Computed values

RPBE//rev-vdW-DF2 gives the dissociation of adsorbed BHCl2 into adsorbed BCl2 and H on Mo(110) an ETS − EIS, with the adsorbed reactant as initial state of 0.51 eV and an ETS − E(gas-phase reactant) of -0.92 eV.
HSE06 gives interstitial P (P(i)) in trigonal LiNbO3 (remark: a lower state may be missing; the host's gap is unsure; this method missed its lab check) a transition level ε(+3/+2) measured from the VBM of 4.45 eV and a transition level ε(+3/+2) measured down from the CBM of 0.78 eV.
r²SCAN+rVV10+SOC gives Se adatom on freestanding monolayer 1T-ZrSe2 (remark: one charge is never the lowest in HSE06 (negative U); such values missed their lab check) a transition level ε(+2/+1) measured from the VBM of -0.42 eV, a transition level ε(+2/+1) measured down from the CBM of 1.11 eV, an ε(+2/+1) − E_vac of -6.25 eV, a transition level ε(+1/0) measured from the VBM of -0.59 eV, a transition level ε(+1/0) measured down from the CBM of 1.27 eV and an ε(+1/0) − E_vac of -6.42 eV.
transition-state theory on r²SCAN+rVV10 predicts that the reaction O-H* + Hf(MeCp)2Me2 → O-Hf(MeCp)2Me* + CH4 (Hf(MeCp)2Me2 = dimethylbis(methylcyclopentadienyl)hafnium) on amorphous SiO2 surface with an OH density of 4.1 nm⁻² (1.45 nm² cell, gas at 10 Pa) (remark: this method missed its lab check on sticking probabilities; one patch of a glass that a learned potential made; the slab has a lower form) has a log10 of the site-normalised net rate (s⁻¹) at 150 °C, parallel reactions not considered of 3.4, a log10 of the site-normalised net rate (s⁻¹) at 250 °C, parallel reactions not considered of 2.4, a log10 of the site-normalised net rate (s⁻¹) at 350 °C, parallel reactions not considered of 1.7 and a log10 of the site-normalised net rate (s⁻¹) at 450 °C, parallel reactions not considered of 1.1.